Computed values

UCuGe (P-6m2), (11-20) surface, 8.2 Å film; DFT-PBEsol; specific surface energy: 1.8 J/m²
Fe$_{5}$Al$_{2}$ (R$\bar{3}$m), (10$\bar{1}$1) face, 10.2 Å thick film; DFT-HSE06 (remark: doubtful: it includes the strain energy of another functional's geometry); specific surface energy: 2.3 J/m²
CaCu2Al2 (P4/nmm), (100) surface, 8.3 Å film; DFT-HSE06 (remark: doubtful: it includes the strain energy of another functional's geometry); specific surface energy: 1.0 J/m²
Ca$_{6}$Pt$_{5}$Ag (Cmmm), (010) face, 14.6 Å thick film; DFT-HSE06 (remark: doubtful: it includes the strain energy of another functional's geometry); specific surface energy: 0.7 J/m²
TiRhPtZn (I$\bar{4}$m2), (100) face, 4.0 Å thick film; DFT-HSE06 (remark: doubtful: it includes the strain energy of another functional's geometry); specific surface energy: 2.1 J/m²
LiTaIrAl (F-43m), (110) surface, 15.1 Å film; DFT-PBEsol; specific surface energy: 2.5 J/m²
YSc$_{4}$Hf (Amm2), (110) face, 8.3 Å thick film; DFT-r2SCAN (remark: doubtful: it includes the strain energy of another functional's geometry); specific surface energy: 1.4 J/m²
RaCa2As2 (P-3m1), (10-11) surface, 11.2 Å film; vdW-DF-cx (remark: doubtful: it includes the strain energy of another functional's geometry); specific surface energy: 0.5 J/m²
PtSn$_{2}$ (P2$_{1}$/c), (010) face, 9.9 Å thick film; DFT-PBEsol; specific surface energy: 1.0 J/m²
ZrTi$_{3}$Nb$_{3}$ (P2$_{1}$/m), (110) face, 7.7 Å thick film; DFT-PBEsol; specific surface energy: 2.2 J/m²
BaRhAg$_{2}$In$_{4}$ (R$\bar{3}$m), (11$\bar{2}$0) face, 4.6 Å thick film; DFT-r2SCAN; specific surface energy: 0.7 J/m²
CdHg3Te4 (R3m), (11-20) surface, 4.6 Å film; r2SCAN+D3(BJ)-ATM (remark: doubtful: it includes the strain energy of another functional's geometry); specific surface energy: 0.2 J/m²
Ti$_{2}$InN (P6$_{3}$/mmc), (10$\bar{1}$0) face, 10.6 Å thick film; DFT-r2SCAN; specific surface energy: 2.3 J/m²
AuGaSe$_{2}$ (P4$_{2}$/m), (101) face, 8.8 Å thick film; DFT-PBEsol; specific surface energy: 0.3 J/m²
NbRhAl$_{2}$ (P4/mmm), (110) face, 4.1 Å thick film; DFT (LDA) (remark: doubtful: it includes the strain energy of another functional's geometry); specific surface energy: 2.0 J/m²
In$_{2}$Ge (Fm$\bar{3}$m), (110) face, 11.9 Å thick film; DFT-r2SCAN; specific surface energy: 0.4 J/m²
Pt$_{2}$PdGe$_{4}$ (R$\bar{3}$m), (11$\bar{2}$0) face, 4.0 Å thick film; DFT-HSE06 (remark: doubtful: it includes the strain energy of another functional's geometry); specific surface energy: 1.0 J/m²
MgZn$_{2}$N$_{2}$ (P$\bar{3}$m1), (11$\bar{2}$0) face, 6.6 Å thick film; DFT (LDA) (remark: doubtful: it includes the strain energy of another functional's geometry); specific surface energy: 1.5 J/m²
Nb$_{3}$N (Pnma), (100) face, 8.2 Å thick film; vdW-DF-cx (remark: doubtful: it includes the strain energy of another functional's geometry); specific surface energy: 2.7 J/m²
BaMg$_{5}$Ga$_{2}$ (Immm), (010) face, 12.2 Å thick film; DFT-PBEsol; specific surface energy: 0.7 J/m²
NbRhPtCu (I-4m2), (100) surface, 7.8 Å film; DFT (LDA) (remark: doubtful: it includes the strain energy of another functional's geometry); specific surface energy: 2.9 J/m²
TaNbW$_{2}$ (P4/mmm), (110) face, 11.3 Å thick film; HSEsol+SOC (remark: doubtful: it includes the strain energy of another functional's geometry); specific surface energy: 3.3 J/m²
Ba3Mg2 (P4/mmm), (110) surface, 6.0 Å film; DFT-r2SCAN; specific surface energy: 0.4 J/m²
Ag$_{2}$ZnIn$_{2}$S$_{5}$ (Cm), (010) face, 4.0 Å thick film; DFT-PBEsol; specific surface energy: 0.4 J/m²
Co (Fm-3m), (111) surface, 6.0 Å film; MEAM (force field); specific surface energy: 2.1 J/m²; vs observed: Co (Fm-3m): mean surface energy 2.282 J/m² (high temperature, near melting point)
PbCuF$_{4}$ (C2/m), (100) face, 11.7 Å thick film; SevenNet-l3i5 (machine-learned potential); specific surface energy: 0.2 J/m²
CoPd$_{2}$ (Immm), (010) face, 9.2 Å thick film; SevenNet-0 (machine-learned potential); specific surface energy: 1.7 J/m²
RuCo2Ni (P-6m2), (11-20) surface, 6.4 Å film; DFT-PBEsol; specific surface energy: 2.9 J/m²
Sr2Bi2O2Se3 (C2/m), (010) surface, 8.1 Å film; PET-OMAD-S (machine-learned potential); specific surface energy: 0.6 J/m²
KMnTe$_{2}$ (I$\bar{4}$m2), (100) face, 4.3 Å thick film; DFT-r2SCAN; specific surface energy: 0.4 J/m²
Au$_{5}$Cu (P4/mmm), (110) face, 4.0 Å thick film; PET-OMAD-S (machine-learned potential); specific surface energy: 1.3 J/m²
NbRhCuIn (F$\bar{4}$3m), (110) face, 6.7 Å thick film; r2SCAN+rVV10; specific surface energy: 2.0 J/m²